Computed values

Within LAK on r2SCAN geometries, a Zn atom (bonded to 4 O; 3.64 Å from the defect) at an O vacancy (charge +2; the missing O was bonded to 1 In and 2 Zn; nearest metals In at 2.2 Å, Zn at 2.4 Å, Zn at 2.5 Å, Ga at 2.7 Å and Ga at 2.8 Å) in amorphous InGaZnO$_{4}$ (remark: such values missed their lab check; a learned potential made the glass) is found to have a quadrupole coupling C_Q of ⁶⁷Zn of -28.5 MHz.